a free-standing (201) film of 5 cation layers cut from antipolar orthorhombic (Pbca) ZrO2, indexed on a 10.1 × 5.3 × 5.1 Å cell, bare by r2SCAN+rVV10 (remark: not checked against measurements; it may have no barrier to the lower form; only metastable) -> polar displacement of the cations relative to the anions in the film's middle (in-plane magnitude) 0.069 Å, polar displacement of the cations relative to the anions in the film's middle (out-of-plane magnitude) 0.009 Å